Simulation summary

r2SCAN meta-GGA gives the (0001) surface of K2Nb6P3S6 (P-62m) an adsorption energy of H by r2SCAN of 0.99 eV.
r2SCAN meta-GGA predicts that BaTiF6 (R-3m) has an electronic permittivity by r2SCAN of 2.53.
r2SCAN meta-GGA gives Be2SiC2 (P42/nmc) a formation energy of -0.11 eV per atom.
r2SCAN meta-GGA predicts that TaNi (Cmcm) has a root-mean-square Fermi velocity of 3.08 10⁵ m/s, a plasma frequency along a of 4.02 eV, a plasma frequency along b of 2.82 eV and a plasma frequency along c of 3.89 eV.